formula & space group & system & experimental value & method & remark & result \\
\hline
BaNa2HfSe3S & Cm & - & - & BEEF-vdW & - & E_form -1.50 eV per atom \\
Fr2ZnF5 & P4/mmm & - & - & PET-MAD-S 1.6 (machine-learned potential) & - & bulk elastic modulus 39 GPa \\
Y2Sc2CAs2 & I4/mmm & - & - & OFR2 & doubtful: it includes the strain energy of another functional's geometry & E_form -1.17 eV per atom \\
TiPtGe & P-6m2 & - & - & r²SCAN & without LO-TO splitting & highest Γ-point phonon frequency 243 cm⁻¹ \\
MgRu2ZnGa2 & P-3m1 & - & - & HSE & - & elastic stiffness c33 251.4 GPa; elastic stiffness c44 28.87 GPa; isotropic Poisson ratio (VRH) 0.363; polycrystalline longitudinal sound velocity 4.981 km s⁻¹; transverse elastic wave velocity in the polycrystal 2.311 km s⁻¹; θD from the mean sound velocity 319.3 K \\
GeAlSbSe & P3m1 & - & - & rVV10 & - & calculated direct band gap 0.398 eV \\
Cd4SnSe5 & I4/mmm & - & - & HISS & - & volume 23.5 Å3/atom \\
ZrVNb2N4 & P3m1 & - & - & MACE-MPA-0 (machine-learned potential) & - & volume 10.7 Å3/atom \\
ZnAl2O4 & Imma & - & ZnAl2O4 (cubic, Fd-3m): formation enthalpy -2071.1 kJ/mol (298 K) & r²SCAN & - & E_form -2.77 eV per atom \\
WRu2Ag & Ama2 & on the lattice of WRu2Ir & - & r²SCAN & - & nearest-neighbor distance averaged over all atoms 2.655 angstrom; average Ag-site bond length (12 nearest neighbors) 2.724 angstrom \\
Sb2ScAlO6 & R3m & - & - & r2SCAN+rVV10 & - & direction-averaged hole mass mh (harmonic mean) 1.801 m_e \\
Ga2Al3P4As & Imm2 & at 8 GPa & - & HSE & - & calculated direct band gap 2.127 eV \\
Cd3Mg3S5Te & P3m1 & - & - & r2SCAN+SOC & - & volume 25.5 Å3/atom \\
MgRuPb2O6 & C2/m & - & - & MVS & - & N(E) within ~0.2 eV of EF 0.194 states/eV per atom; spin polarization near the Fermi level 76.22 %; maximum atom-resolved spin moment 1.658 μB \\
HfTaNbIr & F-43m & - & - & DFT-LDA & - & volume 16.5 Å3/atom \\
L21 Co2MnGa & - & +1% biaxial strain in the (111) plane & - & PET-OMat-S (machine-learned potential) & - & elastic strain energy 2.985 meV atom⁻¹; mean in-plane stress σ∥ (positive = tensile) 4.011 GPa \\
Li2SnGeSe3S & Cm & - & - & r²SCAN & - & average electron effective mass 0.45 m_e \\
Ta2NbAsN2 & Amm2 & - & - & PET-OMAD-S (machine-learned potential) & - & E_form -0.90 eV per atom \\
Mg3Hg2Se3Te2 & Cm & - & - & GGA-PBEsol & - & E_form -0.70 eV per atom \\
NaLiLaScTe4 & P2/m & - & - & PET-OMat-S (machine-learned potential) & - & volume 30.5 Å3/atom \\
Pb4SnS4Se & R-3m & +1% biaxial strain in the (0001) plane & - & GAM & - & volume 29.4 Å3/atom \\
AuInSn & F-43m & - & - & LAK & - & E_form -0.12 eV per atom \\
BaCuZnAs2 & I-4m2 & - & - & SevenNet-l3i5 (machine-learned potential) & - & E_form -0.58 eV per atom \\
CoRh2Zn & Cmmm & on the lattice of IrRh2Zn & - & r²SCAN & - & N(E) within ~0.2 eV of EF 0.954 states/eV per atom; average vF 3.586 10⁵ m/s; spin polarization near the Fermi level -50.50 %; maximum atom-resolved spin moment 2.225 μB \\
MgZnO2 & P-4m2 & -1% biaxial strain in the (001) plane & - & rigid-ion Morse (force field) & - & elastic strain energy 0.548 meV atom⁻¹; mean in-plane stress σ∥ (positive = tensile) -0.760 GPa \\
GeSi2C3 & Cm & +2% biaxial strain in the (001) plane, other dimensions held & - & vdW-DF2 & - & calculated direct band gap 2.022 eV \\
Fe3As2 & P-3m1 & - & - & GGA-PBEsol & - & bulk elastic modulus 167 GPa \\
GaAsS4 & I-4 & - & - & GGA-PBEsol & - & E_form -0.27 eV per atom \\
GaPS2Se2 & C2 & - & - & r²SCAN & - & lowest ω_opt(Γ) (< 0 if imaginary) 61.27 cm⁻¹; average high-frequency dielectric constant 5.745; static refractive index n(0) averaged over directions 2.397 \\
MgRuIn & Pmmm & - & - & GGA-PBEsol & - & volume 20.1 Å3/atom \\
Y2O2Se & P-3m1 & -1% uniaxial strain along [11-20] & - & GGA-PBEsol & - & volume 16.8 Å3/atom \\
Pb2Sn2Se3Te & Cm & - & - & HISS & doubtful & average electron effective mass 0.15 m_e \\